{"formula": "Si3H8 on Si-terminated NbSi2(10-12) with 7.8 preadsorbed CH3 per nm²", "case": "in-plane cell area 1.53 nm²", "xc": "rev-vdW-DF2", "remark": "this method missed its lab check on clean surfaces; the surface itself rearranges; it may split as it lands; an adsorbed state may be short-lived; may include a further rebuilding of the surface; it binds differently on the clean surface", "E_ads − E_ads(clean surface), positive if weaker [eV]": 1.11}
{"formula": "amorphous In-Ga-Zn oxide (In:Ga:Zn = 10:1:1)", "case": "In atom (bonded to 5 O at 2.03 to 2.26 Å), defect-free, quenched sample 5", "xc": "r2SCAN with semicore states", "remark": "such values missed their lab check, which had only other elements; a learned potential made the glass", "C_Q (e²qQ/h) of ¹¹⁵In [MHz]": 270}
{"formula": "AlN", "case": "K_{Al} defect, charge +1, spin 3/2, about C3v symmetry, nucleus: Al with 4 N at 1.86 to 1.89 Å, 1.89 Å from the atom with the most spin, mean of 6 alike", "xc": "DD-PBE0 on HSE06 geometries", "remark": "a state with opposed spins is lower; the ground state is unsure; the sign means little, as η is near 1", "²⁷Al nuclear quadrupole coupling constant (NQCC) [MHz]": 4.65}
{"formula": "transition state of the gas-phase addition Mo((CH3)3CN)2(N(CH3)2)2 + BH3 → MoH(BH2NC(CH3)3)((CH3)3CN)(N(CH3)2)2", "case": "singlet PES, step 2/2", "xc": "ωB97X-D3(BJ)", "magnitude of ν_imag [cm⁻¹]": 257, "internuclear distance R(Mo–B) of the additional bond between the two reactant fragments [Å]": 2.45, "Mayer bond order (MBO) of the additional Mo–B bond linking the reactants": 0.28, "net charge of the first reactant fragment from Hirshfeld population analysis [e]": 0.13}
{"formula": "C dangling bond (backed by three C, a C on a Si site of the top layer) with As in place of the C near the interface of SiO2 on the polar faces of 4H-SiC (model 4)", "case": "in the 4H-SiC, 1.1 Å away from interface 1 with SiO2, Si face (0001)", "xc": "r²SCAN", "remark": "one site in one model; shallow levels aren't counted", "stable charge state q for all Fermi levels in the 4H-SiC gap [e]": 0.00}
{"formula": "initially bare diamond(100), with symmetric dimers (2×1), after adsorbing 4.0 HF per nm²", "case": "reaction HF(g) → HF(surface, split or whole), surface area of 1.01 nm² per cell", "xc": "HSE06//r2SCAN+rVV10", "remark": "r2SCAN+rVV10 missed its lab check on metals; r2SCAN+rVV10's magnetism here may be an artefact", "cumulative average reaction energy up to this coverage, starting from zero [eV]": -3.21, "incremental reaction energy, averaged from 1.0 per nm² up to this coverage [eV]": -3.22}
{"formula": "amorphous indium-gallium oxide (1:1 In:Ga)", "case": "O atom (of a hydroxyl; neighbours In at 2.22 Å (which has 5 O), In at 2.23 Å (5 O), In at 2.23 Å (6 O); H at 1.019 Å; 1.02 Å from the defect) at interstitial H (charge +1; as a hydroxyl; nearest metals Ga at 2.4 Å, In at 2.6 Å, In at 2.6 Å, In at 2.7 Å and In at 2.9 Å)", "xc": "r2SCAN with half a core hole", "remark": "such values missed their lab check; a learned potential made the glass", "O K-edge absorption onset shift relative to the same atom without the defect [eV]": 1.96, "shift in the center of gravity of the O K-edge absorption relative to the same atom without the defect [eV]": 1.68}
{"formula": "amorphous indium gallium zinc oxide with an atomic ratio of In:Ga:Zn = 2:1:2", "case": "Ga atom (bonded to 4 O; 3.86 Å from the defect) at interstitial H (charge +1; as a hydroxyl; nearest metals Zn at 2.5 Å, Zn at 2.5 Å, Ga at 2.5 Å, In at 2.7 Å and In at 3.2 Å)", "xc": "LAK on r2SCAN geometries", "remark": "such values missed their lab check; a learned potential made the glass", "⁷¹Ga quadrupolar coupling constant C_Q [MHz]": 9.4}
{"formula": "O-vacancy defect in an a-In-Ti-O film composition of In:Ti = 5:1 (atomic)", "case": "averaged over sites", "xc": "HISS", "remark": "a learned potential made the glass; not checked against measurements", "Em,min for one vacancy hop, q = +2 [eV]": 0.58}
{"formula": "α-quartz SiO2(0001) (9.7 geminal silanols per nm²) with 9.7 OH per nm² replaced by F", "case": "one impact of a neutral 50 eV Ar atom, incident along the surface normal, on a trajectory passing 1.19 Å from the F atom 1.3 Å above the top and 1.39 Å from the Si atom at the top, substrate at 0 K, depth measured down from the topmost host atom, negative above it", "xc": "r2SCAN molecular dynamics", "remark": "one trajectory, not a mean", "ΔPE at 378.8 fs [eV]": 16.30, "ΔPE at 420.4 fs [eV]": 14.83}
{"formula": "Al3Ni", "sg": "Pnma, no. 62", "case": "Fe3C-type structure (c < a < b), (110)[001] shear, other stress components relaxed", "xc": "r²SCAN", "lowest Γ-point optical mode frequency at a shear strain of 12.2% (imaginary frequencies given as negative) [THz]": 2.74}
{"formula": "a single Ge adatom on monolayer MoSe2", "xc": "r2SCAN+rVV10", "remark": "functionals disagree on its spin", "distance to the closest Se atom at the transition state for the easiest surface hop [Å]": 2.59, "height h at the TS of the most favorable hop, above the top atom of the clean surface [Å]": 2.05, "q_Bader at the saddle point of the easiest hop [e]": 0.37, "magnitude of the adatom's Hirshfeld spin moment at the transition state of the lowest-barrier hop [Bohr magnetons]": 0.94}
{"formula": "reaction WOCl4(g) + CO(g) → W(s) + CO2(g) + 2 Cl2(g)", "xc": "optB88-vdW//rev-vdW-DF2", "remark": "this method missed its lab check, putting depositions too far uphill", "reaction energy (electronic) [eV]": 4.30, "reaction Gibbs energy at 200 °C with all gaseous species at partial pressures of 1 bar [eV]": 3.82, "reaction Gibbs energy at 300 °C with all gaseous species at partial pressures of 1 bar [eV]": 3.72, "reaction Gibbs energy at 400 °C with all gaseous species at partial pressures of 1 bar [eV]": 3.62}
{"formula": "(0001) surface of fluorinated α-Al2O3, 10.2 F atoms/nm²", "case": "ligand transfer F* + Al(CH3)3 → CH3* + AlF(CH3)2, which hands CH3 to a top Al atom (originally bonded to 2 O and 2 F; already with 1 CH3 in place of as many F), surface area of 1.37 nm² per cell", "xc": "RPBE//r2SCAN+rVV10", "remark": "r2SCAN+rVV10 missed its lab check on barriers; a higher saddle may lie on the way; a lower path may exist; a more strongly bound state lies off this path; the ligand ends on another atom; the saddle may be that of another motion; the starting surface has a lower form", "largest cumulative energy rise from any state to a later one on the reaction and desorption pathway [eV]": 1.18}
{"formula": "GaN", "case": "Sn_{Ga}–Li_{Ga} center, charge -1, atom: N with 2 Ga at 1.90 Å, 1 Sn at 1.99 Å and 1 Li at 2.05 Å, 2.0 Å from the defect", "xc": "r²SCAN", "QTAIM atomic charge of N in the ground state [e]": -1.61, "Bader charge difference Δq of N (defective minus pristine crystal) [e]": 0.00}
{"formula": "single O atom inserted into amorphous Zr41Si11N48", "case": "one supercell, rate-limiting saddle of the lowest-barrier percolating path, Zr at 2.04 and 2.06 Å and Si at 2.36 Å nearby, without ZPE", "xc": "RPBE on rescaled r2SCAN geometries", "remark": "not checked against measurements; for H in metallic glasses such barriers are mostly above the measured ones; a learned potential made the glass", "Ea per atom for permeation from triplet O2(g) [eV]": -2.00}
{"formula": "Rh", "sg": "Fm-3m, no. 225", "case": "triangular Rh island of 15 atoms on the (111) surface, no reconstruction, monatomic height, on regular lattice sites, (6×6) surface cell, bounded by B-type steps with triangular microfacets", "xc": "PBEsol", "workfunction [eV]": 4.79}
{"formula": "N on O's site with added H near the interface of amorphous Al2O3 on β-Ga2O3(-201)", "case": "at a depth of 3.3 Å inside the β-Ga2O3, measured from interface 1", "xc": "r²SCAN", "remark": "one site in one model; this method missed its lab check", "N-H bond length, charge state 0 [Å]": 1.012, "harmonic wavenumber of the N-H stretching vibration for charge state 0 [cm⁻¹]": 3542, "anharmonic nitrogen-hydrogen stretching wavenumber, charge 0 [cm⁻¹]": 3396, "harmonic N-D stretch wavenumber at charge state 0 [cm⁻¹]": 2588, "ν_anh(N-D), charge 0 [cm⁻¹]": 2510}
{"formula": "Ni(111) with 4.8 Br per nm² on its terrace", "case": "etch step *NiBr + *Br → NiBr2(g) (the Ni is an adatom, and takes Br from the terrace), 0.83 nm² cell", "xc": "r2SCAN+rVV10", "remark": "not checked against measurements; another form of the site takes a further ligand with no barrier; the open-shell product is less sure", "reaction energy including product desorption [eV]": 2.77}
{"formula": "SnH2(CH3)2 + H2 → SnH3(CH3) + CH4 TS (protolysis, gas phase)", "case": "reaction path with 2S+1 = 1", "xc": "ωB97X-D3(BJ)", "magnitude of ν_imag [cm⁻¹]": 1940, "internuclear distance R(Sn–H) of the additional bond between the two reactant fragments [Å]": 1.93, "Mayer bond order (MBO) of the additional Sn–H bond linking the reactants": 0.27, "net charge of the first reactant fragment from Hirshfeld population analysis [e]": 0.12}
{"formula": "hexagonal La2O3", "sg": "P-3m1", "case": "Zn on La's site, charge +1, spin 1, about Cs symmetry, nucleus: La with 7 O at 2.34 to 2.79 Å, 2.79 Å from the atom with the most spin, mean of 2 alike", "xc": "PBEsol on HSE06 geometries", "remark": "a lower, rearranged state exists", "integrated spin magnetization in the atom's Voronoi volume [electrons]": -0.005}
{"formula": "gaseous CuF(hfac)", "case": "name: fluoro(hexafluoroacetylacetonato)copper", "xc": "PBE0-D3(BJ)//ωB97X-D3(BJ)", "remark": "not checked against measurements; a ground state's spin is unsure", "IP_ad [eV]": 10.10}
{"formula": "4H-SiC", "sg": "P63mc, no. 186", "case": "P_{Si}–C_{Si} center, 4H polytype, charge 0, spin 1/2, on the quasi-cubic site of Si and the quasi-cubic site of Si, about C1 symmetry, nucleus: Si with 4 C at 1.88 to 1.90 Å, 2.68 Å from the atom with the most spin", "xc": "HSE06", "remark": "this charge is never the stable one; the isotropic part lacks core polarization", "²⁹Si Fermi contact term [MHz]": -41.7, "²⁹Si anisotropic hyperfine parameter b (with A∥ = a + 2b) [MHz]": -2.67}
{"formula": "tetragonal rutile SnO2", "case": "Ag_{Sn} defect, net spin moment: 2 μB for charge -1, 1 μB for charge -2", "xc": "DD-r2SCAN", "remark": "such values missed their lab check", "ΔE_rel at q = -1, initial geometry q = -2 [eV]": 0.88, "Huang–Rhys factor for lattice relaxation after the charge-state change -2 → -1, evaluated in charge state -1": 15, "effective mode energy in charge state -1, one-dimensional -1/-2 configuration coordinate [meV]": 51, "ΔE_rel at q = -2, initial geometry q = -1 [eV]": 0.94, "Huang–Rhys factor for lattice relaxation after the charge-state change -1 → -2, evaluated in charge state -2": 17, "effective mode energy in charge state -2, one-dimensional -1/-2 configuration coordinate [meV]": 49}
{"formula": "α-AlF3(01-12) at the hexacoordinated surface site", "case": "ligand transfer F* + HI → I* + HF, which hands I to a top Al atom (originally bonded to 6 F), surface area of 1.92 nm² per cell", "xc": "r2SCAN+rVV10", "product-state length of the new I-Al bond [Å]": 2.55}
{"formula": "AlAs", "case": "V_{Al} defect, net spin moment: 2 μB for charge -1, 1 μB for charge -2", "xc": "HISS", "remark": "the spin is unsure; such barriers missed their lab check, and real ones can be far lower", "ΔEb for e⁻ capture (Marcus), initial charge state -1 [eV]": 0.36, "activation barrier for capture of a hole at charge -2, Marcus model [eV]": 0.59}
{"formula": "amorphous indium gallium zinc oxide with an atomic ratio of In:Ga:Zn = 1:2:1", "case": "12 O atoms (those within 4 Å of the defect) at an O vacancy (charge +2; the missing O was bonded to 1 In and 2 Ga; nearest metals Ga at 2.0 Å, In at 2.4 Å, Ga at 3.0 Å, Ga at 3.1 Å and Ga at 3.2 Å)", "xc": "r²SCAN", "remark": "not checked against measurements; a learned potential made the glass; without the cell's charged background, about 0.2 eV higher per unit of positive charge", "average initial-state O 1s core-level binding energy shift relative to the same atoms in the defect-free structure [eV]": 0.16}
{"formula": "cleavage of the Si–O bond by aqueous HF2⁻ in the Si(OH)3-OSiH3 cluster model of SiO2", "case": "6 additional explicit water molecules, 1 M etchant, associative mechanism", "xc": "ωB97M-V/C-PCM//B3LYP-D4", "remark": "this method missed its lab check; the change with temperature is unreliable", "log10 k (Eyring, per bond, k in s⁻¹, 80 °C, 1 M etchant)": 2.2}
{"formula": "Si2H6 adsorbed on the Si-terminated TaSi2(10-12) surface pre-covered by 9.2 Cl nm⁻²", "case": "in-plane cell area 1.53 nm²", "xc": "r2SCAN+rVV10//rev-vdW-DF2", "remark": "may include a further rebuilding of the surface; the layer is metastable; a rough estimate, and no saddle", "energy barrier for the molecule to penetrate the adlayer, relative to the gas phase [eV]": 1.38}
{"formula": "initial complex of InH(CH3)2 with AlH3 on the gas-phase ligand-exchange pathway to InH2(CH3) + AlH2(CH3)", "case": "singlet state", "xc": "r2SCAN-D4//ωB97X-D3(BJ)", "remark": "not checked against measurements", "ΔH_298 with respect to the isolated reactants [kJ/mol]": -132.4}
{"formula": "Ta4N5", "sg": "I4/m, no. 87", "case": "Zr_{i} defect", "xc": "r²SCAN", "remark": "not checked against measurements; it pushes an atom of Ta off its site", "Zr defect formation energy (reference: elemental bulk Zr) [eV]": -0.72}
{"formula": "bilayer of PtSSe (S-Pt-Se from the bottom) in AbC AbC stacking", "case": "stacking notation starts at the bottom, capitals mark anions", "xc": "HSE06-D3(BJ) on r2SCAN+rVV10 geometries", "remark": "not checked against measurements", "potential step (top vacuum minus bottom vacuum) [mV]": 1358.1}